Task: estimate the r2SCAN+rVV10 result for the band of the antisymmetric C-H stretch of CH3 bonded to O (6 modes per cell) at the reacting site before the step O-H* + O-Hf(OMe)3* → (O)2Hf(OMe)2* + MeOH (earlier: Hf(OMe)4 monomer binds at O-H and loses OMe as MeOH) on amorphous SiO2 with 4.1 OH per nm² (1.5 nm² cell) (remark: one small patch, and a learned potential made the glass).
Answer: average length of the stretching bonds 1.095 Å and axial component of the bond's Cartesian interatomic force constant 29.0 eV/Å²